When initially clean W(110) after adsorption of 7.1 Br atoms per nm² (surface unit cell of 0.85 nm²) is calculated with r²SCAN+rVV10 (remark: from a provisional projection), the mean ICOHP in the starting surface of the tungsten–tungsten back bonds that remain intact, surface W subsequently bonded to 1 added Br is -2.60 eV and the back-bond strength as mean ICOHP after modification, intact W–W bonds of surface W bonded to 1 added Br is -2.55 eV.